Q: What does GAM give for SrVO2H [P4/mmm]?
A: The magnetic moment is 0.00 μB per atom.

Q: What does HSEsol give for MgMnIrPt [F-43m] (remark: not the ground state)?
A: The magnetic moment is 1.17 μB per atom.

Q: What does PBE+U give for Eu3Rh8B6 [Fmmm]?
A: The magnetic moment is 1.22 μB per atom.

Q: What does HSE06 hybrid DFT give for dibarium ferrite [P4/mmm] (90-degree spiral spin configuration)?
A: The magnetic moment is 0.00 μB per atom.

Q: What does WC give for Fe3Pt2Co3 [P-4m2]?
A: The magnetic moment is 1.75 μB per atom.

Task: estimate the HSE06 hybrid DFT result for Cr2NiAu [P4/mmm] (uniaxial strain ε = +2.4% along [110]).
Answer: magnetic moment 0.24 μB per atom

Task: estimate the PBEsol+SOC result for URh2Pb2 [I4/mmm].
Answer: magnetic moment 0.00 μB per atom

Q: What does HSE06+D3(BJ) give for V2Sn3Se10 [C2/m]?
A: The magnetic moment is 0.13 μB per atom.